At the PBEsol level, V11Mn8Al5 [C2/m] shows a largest local moment of 1.08 μ_B, a magnetisation μ0M of 0.22 T and a modulus of the electron spin polarization P(EF) of 38 %. According to PBEsol+DMFT at 600 K with a fixed double counting, ZrTiCr₂Ge₂ [Pmc2₁] (double counting: fixed, bands: pbesol, kelvin: 600) has a magnetic-ion contribution to the states at the poorer edge of the DMFT gap (0 if there is no gap or a wide band sets it) of 0.00 %. According to r²SCAN, CsKCoH₃ [Pnnm] has an E_form of -0.02 eV per atom. According to r²SCAN, Cu₆In [P3̄m1] has a net spin moment of 0.00 Bohr magnetons per atom.